Simulation summary

Within MACE-MPA-0 (machine-learned potential), Mo4CoNi3Si4 [Pm] is found to have a K0 of 242 GPa.
Within r2SCAN meta-GGA, Zr2HfWN4 [C2/m] is found to have an average DOS within approximately ±0.2 eV of the Fermi level of 0.190 states/eV per atom.
Mg3La3Pt2Pd [P-62m] (+0.5% biaxial strain in the (0001) plane) was studied in r2SCAN meta-GGA, where its cell parameter a equals 7.742 Å, its unit cell dimension c equals 4.116 Å, its mass per unit volume equals 7.665 g/cm³, its mean nearest-neighbour (NN) spacing equals 2.928 Å, its shortest bond length from Mg to its first coordination sphere equals 2.745 Å and its longest Mg bond length in the first coordination shell equals 3.493 Å.
Within r2SCAN+rVV10, SiMnSe4 [C2/m] (+1% biaxial strain in the (100) plane) is found to have a calculated electronic band gap of 0.00 eV.
Within HSE06 hybrid DFT, LaHfSbO6 [P312] is found to have a calculated lowest direct band-gap energy E_dir of 5.269 eV.
Within optB86b-vdW, Na2HgSnCl6 [R3] is found to have a calculated lowest direct band-gap energy E_dir of 1.956 eV.
Within r2SCAN meta-GGA, Hg5Al2 [C2/c] is found to have a formation enthalpy of 0.10 eV per atom.
Within DFT-LDA, C6H15Cl3CuN2O [Pna21] (remark: doubtful: the run may have ended in a false, metastable or unconverged electronic or spin state) is found to have a calculated electronic band gap of 0.00 eV.
Within PBEsol+DMFT, NaBaCoH6 [F-43m] is found to have a max. long-lived d moment (PM state) of 0.048 μ_B and a largest equal-time local magnetic moment of any d shell of 1.187 μ_B.
Hf2Sn [I4/mmm] (+3% biaxial strain in the (001) plane, other dimensions held) was studied in DFT (PBEsol), where its ⟨vF⟩ equals 3.341 10⁵ m/s, its E_strained − E_unstrained equals 31.33 meV/atom and its average in-plane stress (tensile positive) equals 7.358 GPa.
Within HSE06 hybrid DFT, CaSn4Se5 [R-3m] is found to have a calculated electronic band gap of 0.22 eV.
Within MACE-MPA-0 (machine-learned potential), Ag4Si3 [I4mm] is found to have a lowest optical phonon frequency at Γ (imaginary shown as negative) of -49.11 1/cm.
Within optPBE-vdW, Mn2Fe5Ni3 [P2/m] (remark: doubtful) is found to have a formation enthalpy of -0.01 eV per atom.
Within DFT (PBEsol), WV2S2Se4 [P3m1] (remark: doubtful: it includes the strain energy of another functional's geometry) is found to have a formation enthalpy of -0.77 eV per atom.
Within r2SCAN meta-GGA, KTaN2 [Fd-3m] is found to have a formation enthalpy of -1.03 eV per atom.
Within SevenNet-0 (machine-learned potential), MgTiFe4 [F-43m] (remark: without LO-TO splitting) is found to have a highest Γ-point phonon frequency of 371 1/cm.